rev-vdW-DF2 run on CF3C(O)O adsorbed on Ru(0001) finished: nearest-neighbour O_ads–Ru_surf distance = 2.11 Å, length of the O–C bond in the adsorbed state = 1.26 Å, intramolecular C–C bond length of the adsorbed species = 1.55 Å, d_max(C-F) within the adsorbate = 1.36 Å